Computed values

## Zr-decorated (213̄1) twin boundary in hcp Ru, one solute per 0.93 nm² of boundary area
RPBE results
remark: only its sign in r2SCAN was checked against measurements
Rice-Wang change in the work of separation per solute atom (negative if embrittling) (solute at its most stable site on either fracture surface): -0.58 eV

## N_O defect near the interface between amorphous SiO₂ and the amorphous InGaZnO₄ beneath it, 6.5 Å from interface 1 in a-InGaZnO₄, coordinated by 1 Ga, 1 In and 1 Zn
hybrid DFT (HSE06) results
remark: one site in one model; a metastable level; the glass itself may hold the carrier; this method missed its lab check; includes rebonding
vertical level above valence band of amorphous InGaZnO4 (charge 0 to -1): 3.40 eV
relaxation energy after the vertical transition (charge 0 to -1): 1.62 eV
vertical level above valence band of amorphous InGaZnO4 (charge -1 to 0): 0.39 eV
relaxation energy after the vertical transition (charge -1 to 0): 1.40 eV
mass-weighted displacement ΔQ between the charge states (0/-1): 10.0 amu^½ Å

## H-covered AlN(0001)-2×2 with N adatoms, reaction CH3(g) + H* → CH4(g) (abstraction by a radical) at a surface N adatom, 1.00 nm² cell
r2SCAN+rVV10 results
remark: an electron probably moves on adsorption; the surface has already gained unpaired spins
zero-point correction to the activation barrier (from the adsorbed state): -0.12 eV
zero-point correction to the adsorption energy before reaction: 0.10 eV

## the aqueous cleavage of the In-P bond of In(OH)2(H2O)-PH2 (a cluster model of InP) by OH⁻, 2 further explicit waters, etchant at 1 mol/L, an alternative to the lowest path found, hydrolysis
LC-ωPBE-D3(BJ)/SMD//B3LYP-D4 results
remark: this method missed its lab check; the vibrations don't confirm a saddle; the metal has fewer neighbors than in many solids, so may react far more easily than its film; the metal may hold too few waters; ωB97M-V's barriers on metals are below measured ones
Gibbs energy barrier at 25 °C (largest rise from the reactants or any minimum reached first): 103.4 kJ/mol

## (Ca, Zr) co-doped layered hexagonal AlN with 16.7% Ca and 16.7% Zr on the cation sites, layers held flat, lattice-matched in plane to wurtzite (0001), biaxially strained by 0%, one SQS supercell (Al₃₂Ca₈Zr₈N₄₈)
HSE06 on r2SCAN+rVV10 geometries results
remark: not checked against measurements
highest filled level relative to the wurtzite film's (aligned at the anions): 0.40 eV
lowest empty level relative to the wurtzite film's (aligned at the anions): -0.55 eV

## a free-standing (101) film of 6 cation layers cut from rutile (P42/mnm) GeO2, 2×1 cell, with 2 × (O replaced by 2 F) on each face per 46 Å² cell
r2SCAN+rVV10 results
remark: not checked against measurements; the k-mesh can miss a band edge
ionisation energy (mean of both faces): 8.91 eV
electron affinity (mean of both faces): 6.75 eV
calculated band gap (counting any surface states): 2.15 eV

## Al₂O₃ (amorphous, bare surface), Cl atom (bonded to Ti, and to Al of the surface; one of 2 alike) of intact adsorbed TiCl4, areal coverage of 0.90 per square nanometer
r2SCAN on r2SCAN+rVV10 geometries results
remark: one small patch, and a learned potential made the glass; at best metastable, as a reacted form is lower
Bader charge of Cl (ground state): -0.72 e
Bader charge of Cl (with the core hole, counting its charge): 0.01 e
adsorbate's gain of Bader electrons with the core hole (which overstates the charge transfer): 0.16
range of the initial-state Cl 2p3/2 shifts over the like atoms (highest less lowest): 0.06 eV

## N-atom adlayer on NiAl(100) (Al-terminated), 10.6 N atoms per nm²
r2SCAN+rVV10 on rescaled rev-vdW-DF2 geometries results
remark: the same calculation in rev-vdW-DF2 missed its lab check on pure metals; the clean slab may be magnetic
mean adsorption energy per N atom (N taken from gaseous NH3 minus 3/2 H2, negative if exothermic): -0.62 eV

## diamond-cubic Ge (Fd-3m), P on Ge's site next to a vacancy of Ge, at the measured lattice, charge -2, spin 1/2, about Cs symmetry, nucleus: Ge with 4 Ge at 2.45 to 2.49 Å, 4.33 Å from the atom with the most spin, mean of 2 alike
r2SCAN on HSE06 geometries results
remark: probably depends on the cell's size; sensitive to the k-mesh
net spin on the atom (in its Voronoi cell): 0.036 electrons

## initially bare anatase TiO₂(001) surface at an adsorbed HF coverage of 1.6 nm⁻², reaction HF(g) → HF(surface, split or whole), 1.28 nm² supercell
r2SCAN+rVV10 results
remark: not checked against measurements; a rebuilt layer, which a real surface needn't reach; the starting surface has a lower form
mean reaction energy (from 0.8 per nm² up to this coverage): -2.57 eV

## near-interfacial H_i defect in an a-La₂O₃/a-SiO₂ stack, within amorphous SiO₂, 3.5 Å off interface 2, attached to 1 O in charge state q = +1, to 1 Si in charge state q = -1
hybrid DFT (HSE06) results
remark: one site in one model
net spin moment (charge state 0): 1 μB
intrinsic atomic orbital (IAO) charge of the H atom (charge state 0): 0.01 e
largest Hirshfeld spin of one atom, on H (charge state 0): 0.84 μB

## amorphous In-Ga-Zn oxide (In:Ga:Zn = 2:1:2), Zn atom (neighbours O at 1.91, 1.93 and 2.05 Å; H at 1.70 Å; nearest metal Zn at 2.52 Å; 1.7 Å from the defect) at an O vacancy holding one H (charge +1; as H on metal; the missing O was bonded to 1 In and 3 Zn; nearest metals Zn at 1.9 Å, Zn at 2.3 Å, Zn at 2.5 Å, In at 2.8 Å and Zn at 3.8 Å)
DFT (r2SCAN) results
remark: not checked against measurements; a learned potential made the glass; without the cell's charged background, about 0.2 eV higher per unit of positive charge; with the core hole its sign may differ
initial-state Zn 1s binding-energy shift (relative to its element's mean in the defect-free film): 0.72 eV
initial-state Zn 1s binding-energy shift (relative to the same atom without the defect): 0.74 eV

## clean β-Si₃N₄(101̄0) slab, C atom (bonded to O, and to 2 N of the surface) of intact adsorbed CO, areal coverage of 0.76 per square nanometer
r2SCAN+rVV10 results
remark: a bond of the surface opens
bond length C-O: 1.19 Å
bond length C-N (to the surface): 1.44 Å
height above the adsorbate-free surface's top heavy atom: 0.8 Å

## indium gallium oxide (amorphous, 1 In per 5 Ga), O atom (bonded to 3 Ga at 1.85 to 1.90 Å) (the 3rd highest in coupling of 3 such), melt-quench model no. 7, without defects
LAK on r2SCAN geometries results
remark: such values missed their lab check; a learned potential made the glass
quadrupole coupling C_Q of ¹⁷O: 4.91 MHz

## cubic diamond (C), Si-vacancy complex, charge +1, spin 1/2, about C2h symmetry, nucleus: C with 3 C at 1.52 to 1.54 Å and 1 Si at 1.98 Å, with the most spin, mean of 2 alike
DD-PBE0 on HSE06 geometries results
isotropic ¹³C hyperfine coupling a: 65.5 MHz
axial ¹³C hyperfine coupling b (A∥ = a + 2b): 21.8 MHz
net spin on the atom (in its Voronoi cell): 0.186 electrons

## clean InAs(001)-β2(2×4), reaction Ga(C2H5)3(g) → Ga(C2H5)2* + C2H5* (dissociative adsorption) at the two atoms of one dimer (bare As and bare As), the dimer is a top one, 2.96 nm² cell
RPBE//r2SCAN+rVV10 results
remark: not checked against measurements
adsorption energy before reaction (negative if bound): 0.34 eV
reaction energy (from the separated reactants to the product): -0.24 eV